formula; system; theory; remark; result
polar orthorhombic (Pca21) Hf₀.₅Zr₀.₅O₂ with Sc on 6.25% of the cation sites and compensating vacancies on 1.56% of the O sites; (111) layer biaxially strained by 0%, one Hf₁₅Zr₁₅Sc₂O₆₃ quasirandom cell, no configurational averaging; DFT-LDA; not checked against measurements; computed band gap (counting any defect levels) 3.45 eV
a 4-layer stack of WSe2 in AbA BcB CbC AcA stacking; sites lettered from the bottom, anions in capitals; DFT-LDA; not checked against measurements; computed band gap 1.00 eV
perovskite SrTiO₃ with 1 Ti replaced by Al and 1 O by F in a supercell of 4 formula units; lowest-energy config. found, stress σ = 0, s.g. P4; GGA-PBEsol; not checked against measurements; computed band gap 1.68 eV
polar orthorhombic HfO₂ (space group 29) with a cation-site Ti fraction of 6.25%; biaxially strained (-1%) (001) film, single Hf₃₀Ti₂O₆₄ SQS, coherent polarization reversal through the tetragonal structure; HSE06 on r²SCAN+rVV10 geometries; -; computed band gap (at the transition state) 4.80 eV
Hf₀.₅Zr₀.₅O₂ in the tetragonal P42/nmc structure with Er replacing 12.5% of the cations, charge-balanced by vacancies on 3.12% of the O sites; fully relaxed, single Hf₁₄Zr₁₄Er₄O₆₂ SQS; HSE06 on r²SCAN+rVV10 geometries; "not checked against measurements; 4f levels left out"; computed band gap (counting any defect levels) 5.63 eV
wurtzite AlN with Lu on 8.33% of the cation sites; (0001) film at -1% biaxial strain, one quasi-random Al44Lu4N48 cell; DFT-LDA; the same calculation in HSE06 missed its lab check; computed band gap (counting any defect levels) 4.05 eV
rutile-phase TiO₂ containing 2 Ga in place of Ti and 1 vacant O site per 8 formula units; lowest-energy configuration found, (001) film under +2% biaxial strain, space group P1; DD-PBE0 on r²SCAN+rVV10 geometries; not checked against measurements; computed band gap 3.63 eV
polar orthorhombic (Pca21) Hf₀.₅Zr₀.₅O₂ with Ca on 9.38% of the cation sites and compensating vacancies on 4.69% of the O sites; mechanically free, single SQS configuration Zr₁₅Hf₁₄Ca₃O₆₁, uniform polarization flip, spacer layers turn polar and polar layers turn into spacers; HSE06 on r²SCAN+rVV10 geometries; "a more distorted form of the stress-free polar phase is lower; includes an atom's hop to another site"; computed band gap (at the transition state) 5.46 eV
polar o-ZrO₂ co-doped on the cation sublattice with Al (12.5%) and Nb (12.5%); mechanically free, single SQS configuration Zr₂₄Al₄Nb₄O₆₄, uniform polarization flip, spacer layers turn polar and polar layers turn into spacers; HSE06 on r²SCAN+rVV10 geometries; -; computed band gap (at the transition state) 4.65 eV
180° domain boundary on (112̄0) in wurtzite AlN; armchair inversion domain wall, biaxial strain of -4% normal to the polar axis; HSE06 on r²SCAN+rVV10 geometries; "not checked against measurements; small changes of the gap are unreliable"; "computed band gap (of a single domain, on the supercell's k-mesh) 6.05 eV; computed band gap (with the walls, on the supercell's k-mesh) 6.18 eV; valence band edge relative to a single domain's -0.06 eV; conduction band edge relative to a single domain's 0.06 eV"
polar orthorhombic (Pca21) ZrO₂ with Ni on 6.25% of the cation sites and compensating vacancies on 3.12% of the O sites; mechanically free, single SQS configuration Zr₃₀Ni₂O₆₂, uniform polarization flip, spacer layers turn polar and polar layers turn into spacers; HSE06 on r²SCAN+rVV10 geometries; -; computed band gap (at the transition state) 4.40 eV
polar orthorhombic HfO₂ (space group Pca2₁); (101)-oriented layer strained biaxially by +1%, whole-crystal polarization flip by way of the tetragonal polymorph; HSE06 on r²SCAN+rVV10 geometries; -; computed band gap (at the transition state) 6.41 eV